First-principles data

C on O's site next to Mg on Zr's site in monoclinic ZrO2 (P21/c) (charge -2, on the O site with 3 Zr at 2.05 to 2.16 Å) was studied in r2SCAN (remark: such values missed their lab check), where its initial-state O 1s core-level binding energy shift relative to the pristine crystal for an atom 2.1 Å from the defect center equals -0.53 eV, its initial-state O 1s core-level binding energy shift relative to the pristine crystal for an atom 2.2 Å from the defect center equals -0.65 eV, its initial-state O 1s core-level binding energy shift relative to the pristine crystal for an atom 2.5 Å from the defect center equals -0.60 eV, its initial-state O 1s core-level binding energy shift relative to the pristine crystal for an atom 2.7 Å from the defect center equals -0.75 eV, its initial-state O 1s core-level binding energy shift relative to the pristine crystal for an atom 2.9 Å from the defect center equals -0.49 eV and its initial-state O 1s core-level binding energy shift relative to the pristine crystal for an atom 3.0 Å from the defect center equals 1.32 eV.

Within r2SCAN, a substitutional Y impurity at the Al site next to a substitutional La impurity at the Al site in α-Al2O3 (charge state 0) (remark: such values missed their lab check) is found to have an O 1s binding-energy shift from the defect-free crystal in the initial-state approximation (average of 2 atoms 3.0 Å from the defect center) of -0.51 eV, an initial-state O 1s core-level binding energy shift relative to the pristine crystal for an atom 3.3 Å from the defect center of 0.32 eV, an initial-state O 1s core-level binding energy shift relative to the pristine crystal for an atom 3.5 Å from the defect center of -0.38 eV, an initial-state O 1s core-level binding energy shift relative to pristine bulk for an atom 3.6 Å from the defect center (3rd highest value among 3 inequivalent site types at that distance) of -0.45 eV, an initial-state O 1s core-level binding energy shift relative to the pristine crystal for an atom 3.6 Å from the defect center (2nd highest value among 3 inequivalent site types at that distance) of -0.26 eV and an initial-state ΔE_B(O 1s), defective minus perfect crystal, for a single atom 3.6 Å from the defect centre (highest signed value of 3 site types there) of 0.39 eV.